Simulation summary

We ran HSEsol+SOC on a sheet of LaGeI (P-3m1) (2 layers) and found that its calculated band gap is 0.00 eV.

When a sheet of tetragonal tin monoxide (1 monolayer) is calculated with rev-vdW-DF2, the cleavage energy is 0.41 J/m2.

When V_Ti^{0} in TiIrGe (P-62c) (36 atoms per supercell, pure elements as reference) is calculated with DFT-HSE06 (remark: doubtful: it includes the strain energy of another functional's geometry), the formation enthalpy is 3.92 eV.

When Y3FeAl3Sn2 (P-62m) is calculated with DFT-PBEsol, the DOS within ~0.2 eV of E_F is 0.453 states/eV per atom, the Voigt–Reuss–Hill shear modulus is 56.89 GPa, the polycrystalline Young's modulus (Hill) is 139.0 GPa, the second-order elastic constant C11 is 134.2 GPa, the second-order elastic constant C12 is 46.37 GPa and the second-order elastic constant C13 is 57.99 GPa.

We ran TM on Sb_Sn in ScRuPtSn (I-4m2) (1 out of 8) (remark: doubtful: it includes the strain energy of another functional's geometry) and found that its ΔE_sub is 0.27 eV.

We ran DFT-r2SCAN on the (110) face of Hf3TaNi2 (Fmm2) (6.6 Å thick layer) and found that its mean NN distance is 2.575 angstrom, its distance between the top and bottom atomic planes of the slab is 5.584 angstrom and its closest atom–atom distance is 2.456 angstrom.

When ordered WSe0.5Te1.5 (Cm) is calculated with r2SCAN+rVV10, the formation enthalpy is -0.20 eV per atom.

We ran SevenNet-l3i5 (machine-learned potential) on Fe5Sb4 (I4/m) (remark: doubtful: it relaxed to a cell whose proportions differ from the given one's by over 8%) and found that its formation enthalpy is 0.01 eV per atom.

When a sheet of magnesium metagermanate (P21/m) (1 monolayer) is calculated with HSE06+D3, the electron affinity is 3.39 eV.

We ran DFT-HSE06 on MgH2OCl2 (Pnma) and found that its calculated band gap is 6.93 eV.

We ran DFT (LDA) on W substituting for Mo in Ta3Mo2Rh (P4/mmm) (1 in 8) and found that its DOS within ~0.4 eV of E_F is 0.658 states/eV per atom.

We ran DFT-r2SCAN on Zn_Ga in VCrFeGa (F-43m) (1 out of 8) (remark: doubtful) and found that its DOS within ~0.4 eV of E_F is 0.749 states/eV per atom, its spin polarization near E_F is -6.95 %, its total magnetic moment per cell is 24.35 Bohr magnetons and its largest on-site spin moment is 2.583 Bohr magnetons.

We ran DFT-HSE06 on the (111) face of MoZn3 (Pm-3m) (11.0 Å thick layer) and found that its calculated band gap is 0.00 eV.

When As_Si in magnesium orthosilicate (Fd-3m) (1 out of 8) is calculated with DFT-r2SCAN, the ΔE_sub is 6.57 eV.

We ran DFT-r2SCAN on the (11-20) face of RhCu3Al6 (P3m1) (8.3 Å thick layer) and found that its workfunction is 4.70 eV.

When the (110) face of TiTaW2 (F-43m) (9.0 Å thick layer) is calculated with DFT-r2SCAN, the workfunction is 4.76 eV.